{"formula": "BaN₂Ti", "sg": "P4/nmm", "xc": "GGA-PBEsol", "modulus of rigidity (Hill average) [GPa]": 49.45, "Hill Young's modulus E_H [GPa]": 129.6, "elastic stiffness coefficient c11 [GPa]": 197.2, "elastic stiffness coefficient c12 [GPa]": 141.3, "elastic stiffness coefficient c13 [GPa]": 64.90}
{"formula": "SeTe₅Ti₃", "sg": "R3", "xc": "DFT-LDA", "mean density of states in a window of roughly ±0.2 eV centred on E_F [states/eV per atom]": 0.474}
{"formula": "rock-salt MgSe", "sg": "Fm-3m", "case": "-1.2% uniaxial strain along [001]", "xc": "PBEsol+D3", "strain-induced change in total energy [meV atom⁻¹]": 1.322, "uniaxial normal stress (compression negative) [GPa]": -1.763}
{"formula": "Al₃Ga₃N₂Sb₄", "sg": "P3m1", "xc": "DFT-LDA", "formation energy per atom [eV/atom]": 0.09}